Computed values

| Crystal | Symmetry | System | Method | Remark | ω_max(Γ) [cm^-1] |
|---|---|---|---|---|---|
| trigonal In3PAs2 | P3m1, No. 156 | uniaxial strain ε = +1% along [0001] | PET-OMat-S (machine-learned potential) | without LO-TO splitting | 287 |
| MnHgSSe | R3m | - | PET-OMat-S (machine-learned potential) | not the ground state; without LO-TO splitting | 277 |